Computed values

Task: estimate the PBEsol ΔSCF on r2SCAN+rVV10 geometries result for a surface Ni atom (bonded to 5 Si, and to Ta of the adsorbate; 0.2 Å below the adsorbate-free surface's top heavy atom) beside reacted TaCl5 (split into Cl3Ta (on Ni and Si) and 2 × Cl (on Si)) on bare (010) surface of NiSi (space group Pnma, b < a and b < c) (coverage 0.89 per nm²) (remark: its lab check passed, but had no case like this; the thin slab distorts; the surface is metastable, as it has a lower form; its calibration, in a metal, may not carry over; other products may be lower).
Answer: binding energy of the Ni 2p3/2 photoemission line (zero at the Fermi level, calibrated using one measured line) 853.52 eV

Task: estimate the r2SCAN ΔSCF on r2SCAN+rVV10 geometries result for a surface Ni atom (bonded to 6 Al and 3 Ni, and to C of the adsorbate; 0.1 Å below the adsorbate-free surface's top heavy atom) beside intact adsorbed HCHO on clean NiAl(110) (coverage 1.08 per nm²) (remark: its lab check passed, but had no case like this).
Answer: binding energy of the Ni 2p3/2 photoemission line (zero at the Fermi level, calibrated using one measured line) 853.04 eV, nickel 2p3/2 core-electron binding energy shift (ΔCEBE) from the same level in the substrate 0.17 eV, Ni 2p3/2 core-level shift excluding final-state screening, relative to the same line of the substrate 0.10 eV and relaxation contribution to the Ni 2p3/2 chemical shift with respect to the substrate peak 0.07 eV